Calculated properties

β-Si3N4 (0001) surface with NH2 and NH densities of 6.0 and 6.0 nm⁻², respectively, reaction N-SiH3* + NH3 → N-SiH2(NH2)* + H2 (co-reactant's ligand exchange; following N-H* + SiH3(NiPr2) → N-SiH3* + HNiPr2; the grafted Si is bonded to one NH of the surface), periodic surface cell, 1.50 nm²
functional: ωB97M-V//r²SCAN+rVV10
remark: r2SCAN+rVV10 missed its lab check on barriers
activation energy from the adsorbed state: 1.44 eV
TS energy vs. separated reactants: 1.19 eV
reverse activation energy from the adsorbed products: 1.74 eV

polar Pca2₁ phase of ZrO2 with 3.12 cat.% Sr and 3.12 cat.% W, zero external stress, one Zr30SrWO64 SQS supercell, one domain, index 1 for the long axis and 3 for the polar axis, pointing along P relative to fluorite
functional: r2SCAN meta-GGA
remark: not checked against measurements
stiffness coefficient C44: 81 GPa
stiffness coefficient C55: 72 GPa
stiffness coefficient C66: 111 GPa